DFT results

formula, space group, system, theory, remark, result
Ba2TbSbO6, Fm-3m, "(110) surface, 8.9 Å film", HSEsol, -, largest spin moment on one atom 5.873 μB
ZrInSeS, "R3m, rhombohedral", "Nb incorporated on the Zr sublattice (Nb_Zr), substitution level 1/7", PBEsol, -, density of states within about 0.4 eV of the Fermi level 0.429 states/eV per atom
Cu3Au-type Ni3In, -, "Ru incorporated on the In sublattice (Ru_In), substitution level 1/8", PBEsol, -, density of states within about 0.4 eV of the Fermi level 1.185 states/eV per atom; spin polarisation near the Fermi level -2.11 %; largest spin moment on one atom 0.029 μB
ordered In0.8Ga0.2P0.8As0.2, "I-4m2, tetragonal", -, PBEsol+D3, doubtful: it includes the strain energy of another functional's geometry, energy of formation -0.22 eV per atom
Hf4Ir3RhCo4Ga4, "P-43m, cubic", -, r2SCAN, doubtful: it includes the strain energy of another functional's geometry, energy of mixing from HfRhCoGa and HfIrCoGa in the F-43m structure -1.158 meV/atom
BaReF6, "R-3m, rhombohedral", -, r2SCAN+rVV10, doubtful, mean electron mass 4.02 electron masses
Ti4ZnAl11, "P4mm, tetragonal", "Ga incorporated on the Al sublattice (Ga_Al) (site 6 of 7), 4.55% Ga-doped", r2SCAN, -, lattice constant a 3.881 Å; lattice constant c 16.43 Å; mean distance from the doped site to its 12 nearest neighbours 2.767 Å; change in volume per atom -0.152 %
PtCu3(0001) surface, "P6_3/mmc, hexagonal", slab thickness = 8.4 Å, BLYP, -, work function 4.75 eV